Simulation summary

When an isolated neutral Ir–Au atom pair (lowest electronic state found, classical scattering by the repulsive part of the potential, by centre-of-mass energy) is calculated with scalar-relativistic r2SCAN (remark: not checked against measurements), the momentum-transfer cross section at 100 eV is 5.62 Å², the momentum-transfer cross section at 300 eV is 3.78 Å², the momentum-transfer cross section at 1000 eV is 2.28 Å² and the momentum-transfer cross section at 3000 eV is 1.34 Å².